Calculated properties

According to r2SCAN+rVV10, the cesium magnesium scandium selenide CsMgScSe3 (P21/m, monoclinic) has a Mg–Se nearest-neighbor distance of 2.49 Å, a Sc–Se nearest-neighbor distance of 2.61 Å and a Cs–Se nearest-neighbor distance of 3.56 Å.

According to r2SCAN, Cs3KAs2O5 (Cm) has an As–O nearest-neighbor distance of 1.73 Å, a K–O nearest-neighbor distance of 2.66 Å and a Cs–O nearest-neighbor distance of 3.04 Å.

According to r2SCAN+rVV10, C16H20N6O8Zn (P-1, triclinic) has an O–H nearest-neighbor distance of 0.97 Å, a N–H nearest-neighbor distance of 1.04 Å, a C–H nearest-neighbor distance of 1.08 Å, a C–O nearest-neighbor distance of 1.26 Å, a C–N nearest-neighbor distance of 1.32 Å and a first-neighbor distance r(C–C) of 1.37 Å.

According to r2SCAN, Ta4RhPt3 intermetallic (C2/m, monoclinic) has a first-neighbor distance r(Ta–Ta) of 2.79 Å, a first-neighbor distance r(Pt–Pt) of 2.81 Å and a Rh–Pt nearest-neighbor distance of 2.81 Å.

According to r2SCAN, the lithium plutonium titanium sulfide Li3Pu2TiS6 (C2/m, monoclinic) has a Li–S nearest-neighbor distance of 2.55 Å, a Ti–S nearest-neighbor distance of 2.55 Å and a Pu–S nearest-neighbor distance of 2.76 Å.

According to r2SCAN, Sr3In4Sn2 intermetallic (C2/m, monoclinic) has a first-neighbor distance r(In–In) of 2.88 Å, an In–Sn nearest-neighbor distance of 2.94 Å, a Sr–In nearest-neighbor distance of 3.31 Å and a Sr–Sn nearest-neighbor distance of 3.38 Å.

According to r2SCAN, Sc5Bi intermetallic (Cmmm, orthorhombic) has a Sc–Bi nearest-neighbor distance of 3.16 Å and a first-neighbor distance r(Sc–Sc) of 3.16 Å.

At the r2SCAN level, Y6Pt2Sn intermetallic (Immm, orthorhombic) shows an Y–Pt nearest-neighbor distance of 2.76 Å and an Y–Sn nearest-neighbor distance of 3.14 Å.